Within HSE06, CuPS (space group Pnma) is found to have a calculated least direct gap of 0.68 eV.